DFT results

## double perovskite Sr2ScTaO6 (P21/c, #14), magnesium-for-scandium substitution (MgSc)
r2SCAN with HSE06 band edges results
remark: further charges may be stable
emission linewidth at 300 K for electron capture by the 0 charge state: 0.69 eV

## molybdic oxide (Pna21, #33), antimony-for-molybdenum substitution (SbMo)
r2SCAN with HSE06 band edges results
emission linewidth at 300 K for electron capture by the 0 charge state: 0.64 eV

## BaSi(PO4)2 (C2/m, #12), carbon-for-oxygen substitution (CO), site 8j at 0.02 0.25 0.33
r2SCAN with HSE06 band edges results
remark: further charges may be stable
emission linewidth at 300 K for hole capture by the -1 charge state: 0.82 eV

## Sr3GeO5 (P4/ncc), O vacancy, site 4c at 0.25 0.25 0.21
r2SCAN with HSE06 band edges results
remark: further charges may be stable
emission linewidth at 300 K for hole capture by the +1 charge state: 0.61 eV

## RbHfF5 (Cmce), Ba on Rb's site
r2SCAN with HSE06 band edges results
remark: further charges may be stable
emission linewidth at 300 K for hole capture by the 0 charge state: 0.78 eV

## BeCdSi2P4 (I-4, #82), phosphorus vacancy (VP)
r2SCAN with HSE06 band edges results
emission linewidth at 300 K for hole capture by the -1 charge state: 0.22 eV

## BaTaF7 (Pa-3), Hf on Ta's site
r2SCAN with HSE06 band edges results
emission linewidth at 300 K for electron capture by the 0 charge state: 0.94 eV

## cubic BaF2 (Fm-3m), interstitial Li
r2SCAN with HSE06 band edges results
remark: further charges may be stable
emission linewidth at 300 K for hole capture by the 0 charge state: 0.74 eV

## Zn4P6ON12 (I-43m), F on O's site
r2SCAN with HSE06 band edges results
remark: further charges may be stable
emission linewidth at 300 K for hole capture by the -1 charge state: 0.65 eV

## potassium hexafluoroarsenate(V) (R-3m, #166), sulfur-for-fluorine substitution (SF)
r2SCAN with HSE06 band edges results
remark: further charges may be stable
emission linewidth at 300 K for hole capture by the -1 charge state: 0.71 eV

## Sr7Hf(BO3)6 (R-3, #148), nickel-for-hafnium substitution (NiHf)
r2SCAN with HSE06 band edges results
remark: further charges may be stable
emission linewidth at 300 K for electron capture by the -1 charge state: 0.77 eV

## CuAlGeS4 (I-4, #82), germanium vacancy (VGe)
r2SCAN with HSE06 band edges results
remark: further charges may be stable
emission linewidth at 300 K for hole capture by the -1 charge state: 0.52 eV

## high-temperature clinoenstatite (magnesium metasilicate) (C2/c, #15), chlorine-for-oxygen substitution (ClO), site 8f at 0.12 0.25 0.16
r2SCAN with HSE06 band edges results
remark: further charges may be stable
emission linewidth at 300 K for hole capture by the -1 charge state: 0.97 eV

## titanite-type CaAlTaO5, tantalum vacancy (VTa)
r2SCAN with HSE06 band edges results
emission linewidth at 300 K for electron capture by the -4 charge state: 0.68 eV

## Tm4O4(BO3)Cl (P21/c, #14), europium-for-thulium substitution (EuTm), site 4e at 0.32 0.61 0.78
r2SCAN with HSE06 band edges results
emission linewidth at 300 K for hole capture by the -1 charge state: 0.60 eV

## La2CuGaSe5 (Cmc21), Ga on Cu's site
r2SCAN+rVV10 with HSE06 band edges results
remark: further charges may be stable
emission linewidth at 300 K for hole capture by the +1 charge state: 0.30 eV